At the r2SCAN hyperfine tensors in a cluster-correlation expansion level, NV⁻ in diamond with side Si+Si+Si at (+2, +2, 0)% strain, 0.5% ¹³C and 10% ²⁹Si shows a Ramsey time T2* of 3.52 µs and a Hahn-echo time T2 of 2.01 ms.